Computed values

Compound	Space group	Case	experimental value	Method	Remark	Result
hexagonal close-packed ruthenium	-	dilute Cu solute	-	r2SCAN meta-GGA	it replaces Ru	heat of solution with respect to the pure elemental solute 0.95 eV; heat of solution ΔH_sol at the solubility limit 0.95 eV; solute relaxation volume -1.2 Å³ per solute atom; vacancy–solute binding energy at the most strongly binding neighbor site 0.19 eV
V5Mo2	C2/m, #12	(001) surface plane, top layer a half layer of V, then V and Mo and, on the other side, top layer a half layer of V, then Mo	-	r2SCAN meta-GGA	-	avg. surface energy γs 3.16 J m⁻²; average isotropic surface stress (positive = tensile) 2.3 N/m
L21 Fe2VSn	-	(110) surface plane, top layer Fe2VSn, then Fe2VSn	-	r2SCAN meta-GGA	-	magnetic moment within the atomic spheres of the uppermost Fe atoms 2.74 μB
In2Ta3Cl9	C2/m	self-trapped electron	-	r2SCAN+rVV10	the carrier may be free	energy gain upon self-trapping 0.26 eV; level position below the CBM 0.69 eV; energy cost of the lattice distortion 0.43 eV
baddeleyite-type hafnium oxide	-	N–Y defect pair (N_O–Y_Hf)	-	r2SCAN meta-GGA	N_O(+5) may not be converged	Eb (> 0 is attractive) for (N_O–Y_Hf)^•••• formed from N_O^••••• + Y_Hf′ 1.33 eV
SrGe0.75V0.25O3	Pm-3m, #221	random alloy	-	r2SCAN+U	-	heat of mixing -7.1 meV atom⁻¹; Ω (regular solution model) -0.190 eV per shared site; net magnetic spin moment μ_spin 0.05 μ_B/atom; ρ 6.04 g cm⁻³; volume in excess of the Vegard's law prediction 0.5 %
Ba2CaF6	Immm, #71	(110) surface plane, top layer F, then 2 F	-	r2SCAN meta-GGA	-	specific surface energy 0.3 J m⁻²
β-Zr2N2S	-	(0001) surface plane, top layer a half layer of S, then Zr, from the bulk band edges	-	HSE06 hybrid DFT	-	ionization energy 6.7 eV
InGaZnO4 (IGZO)	P2/m, #10	N–W defect pair (N_O–W_In), alloy with ordered site occupancy	-	r2SCAN meta-GGA	N_O–W_In(+7) has rearranged away from the named sites; N_O–W_In(+7) may not be converged; N_O(+4) may not be converged; W_In(+3) may not be converged	Eb (> 0 is attractive) for (N_O–W_In)^••••••• formed from N_O^•••• + W_In^••• -2.51 eV
Cd2TeSe	I-42d, #122	-	-	r2SCAN+rVV10	-	minimum Cd–Se interatomic distance 2.65 angstrom; minimum Cd–Te interatomic distance 2.81 angstrom
Sr7Os4O19	C2/m	(100) surface, ending in 2 O over Sr	-	r2SCAN meta-GGA	-	outward relaxation of surface O atoms relative to the slab center -0.01 angstrom
MgCu2-type BaRh2	-	(100) surface plane, top layer 2 Rh, then Ba and, on the other side, top layer Ba, then 2 Rh	-	r2SCAN meta-GGA	-	avg. surface energy γs 1.06 J m⁻²; average isotropic surface stress (positive = tensile) 1.5 N/m
V3Mo3Sb2	R32	(10-11) surface, ending in V over VMoSb and, on the other side, ending in VMoSb over Mo	-	r2SCAN meta-GGA	-	avg. surface energy γs 2.11 J m⁻²; average isotropic surface stress (positive = tensile) 2.0 N/m
Ba(OH)I (barium hydroxide iodide)	Pnma, #62	(001) surface plane, top layer I, then H	-	r2SCAN+rVV10	-	specific surface energy 0.3 J m⁻²
SrCaTe2	R-3m, #166	(10-17) surface plane, top layer a half layer of Sr, then Te, from the bulk band edges	-	HSE06 hybrid DFT	-	conduction band minimum below the vacuum level 2.2 eV
RbBaScSi3O9	P21/c	Sr on Rb's site	-	r2SCAN with HSE06 band edges	further charges may be stable	(+/0) level relative to the valence band maximum 5.33 eV; (+/0) level's depth below the conduction band minimum 1.17 eV
hexagonal lanthanum oxide	-	N–vacancy defect pair (N_O–Vac_La)	-	r2SCAN meta-GGA	the host may rearrange around N_O–v_La(0)	(+/0) level relative to the valence band maximum 1.70 eV; (0/3−) level relative to the valence band maximum 1.94 eV
Ba4Ga2O7	P2_1/c, #14	Mg at the Ga position, Wyckoff position 4e (0.07, 0.07, 0.2), at the chemical potential limit most favorable to the defect	-	r2SCAN with HSE06 band edges	-	charge-state +1 formation energy (EF at the VB maximum) -0.34 eV; charge-state 0 formation energy (EF at the VB maximum) 1.14 eV; charge-state -1 formation energy (EF at the VB maximum) 2.36 eV
Y2Co3Al9	Cmcm, #63	(110) surface plane, top layer Al, then YCo2Al5	-	r2SCAN meta-GGA	-	tensile surface stress τ averaged over in-plane directions 2.5 N/m
Ba2NbO4	I4/mmm, #139	(103) surface plane, top layer O, then O and Ba	-	r2SCAN meta-GGA	-	workfunction 3.4 eV
Ruddlesden-Popper Ba2RuO4	-	(001) surface plane, top layer O, then Ba	-	r2SCAN meta-GGA	-	outward relaxation of surface O atoms relative to the slab center -0.03 angstrom
BaNiF4 (barium nickel fluoride)	Cmc2_1, #36	(100) surface plane, top layer a half layer of BaNiF4, then BaNiF4	-	r2SCAN+U	-	computed surface bandgap Eg 4.28 eV
Sr2Nb2O7	Cmc21	-	band gap = 4.0 eV (layered perovskite)	r2SCAN meta-GGA	-	computed electronic band gap 3.2 eV
SrVF5	P2_1/c, #14	(010) surface plane, top layer a half layer of F, then F, from the bulk band edges	-	r2SCAN+U	-	conduction band minimum below the vacuum level 4.3 eV